| Crystal | Space group | System | Method | Remark | Result |
|---|---|---|---|---|---|
| ScVO4 | P2/c | (010) surface, 5.2 Å film | MS1 | doubtful: it includes the strain energy of another functional's geometry | surface energy 0.18 J/m2 |
| CdHgZn2Te4 | Pmm2 | neutral missing zinc atom (VZn), relative to the pure elements, supercell of 32 atoms | r2SCAN | doubtful | formation energy 2.25 eV |
| L12 YbAl3(111) surface | - | 9.7 Å thick | r2SCAN | doubtful | surface energy 1.37 J/m2 |
| ScCu4P2 | - | (11-20)-oriented slab, approximately 8 Å thick, indexed in the ordered unit cell, with Au on the outermost Cu sites | r2SCAN | - | work function 5.23 eV |